LAK on r²SCAN geometries run on low-density amorphous InGaZnO4 (5.53 g/cm³), In atom (neighbours O at 2.03, 2.10, 2.13 and 2.18 Å; H at 1.94 Å; nearest metal In at 3.21 Å; 1.94 Å from the defect) at an O vacancy holding one H (charge -1; as H on metal; the missing O was bonded to 3 In and 1 Zn; nearest metals In at 1.7 Å, Zn at 2.0 Å, In at 2.5 Å, In at 2.7 Å and In at 2.8 Å) (remark: such values missed their lab check, which had only other elements; a learned potential made the glass; it may ionize in a larger cell; metals trap two of the electrons, and in HSE06 such forms are almost never as stable as charge +1) finished: ¹¹⁵In NQCC (C_Q) = 212 MHz, quadrupolar asymmetry parameter ηQ = 0.69
rev-vdW-DF2//r²SCAN+rVV10 run on Ru(EtCp)2 adsorbed on amorphous SiO2 with 2.1 OSiMe3 and 2.1 OH per nm², coverage 0.69 per nm², intact (remark: not checked against measurements; one small patch, and a learned potential made the glass) finished: E_slab+ads − E_slab − E_ads,free = -0.75 eV